First-principles data

r2SCAN run on Ag₅SiS₄ (Pmmn) finished: mean Bader basin volume (Ag) = 21.4 Å³, mean Bader basin volume (Si) = 6.1 Å³, mean Bader basin volume (S) = 26.0 Å³
r2SCAN run on YCr₂Si₂ (I4/mmm) finished: nearest neighbours (Si–Si) = 2.39 Å, nearest neighbours (Cr–Si) = 2.48 Å, nearest neighbours (Y–Si) = 3.06 Å